First-principles data

With DFT-r2SCAN, we obtain for La3Pt4Zn4 in Immm a total magnetic moment per atom of 0.00 μB/atom. With DFT-r2SCAN, we obtain for Fe13Ga3 in Amm2 a total magnetic moment per atom of 2.11 μB/atom. With DFT-r2SCAN, we obtain for Ag2CdZn3Ga2S8 in P1 a total magnetic moment per atom of 0.00 μB/atom. With r²SCAN+rVV10, we obtain for Cd5Te4S in R3m a total magnetic moment per atom of 0.00 μB/atom. Calculations on δ3-MoN with DFT-r2SCAN yield a total magnetic moment per atom of 0.00 μB/atom. With DFT-r2SCAN, we obtain for SrLa4Ni6In11 in Cmmm a total magnetic moment per atom of 0.00 μB/atom. With r²SCAN+rVV10, we obtain for BaAg4Te3 in Cmcm a total magnetic moment per atom of 0.00 μB/atom. With r²SCAN+U, we obtain for LaBi3Ni4O12 in P1 a total magnetic moment per atom of 0.00 μB/atom. With r²SCAN+rVV10, we obtain for Ta13W3 in Amm2 a total magnetic moment per atom of 0.00 μB/atom. With r²SCAN+rVV10, we obtain for Ba2TeO5 in C2/c a total magnetic moment per atom of 0.00 μB/atom. Calculations on Th3IrTe2 in P4/mmm with r²SCAN+rVV10 (remark: the magnetic order is undecided) yield a total magnetic moment per atom of 0.19 μB/atom. With DFT-r2SCAN, we obtain for Cr2F5 in C2/c a total magnetic moment per atom of 0.00 μB/atom.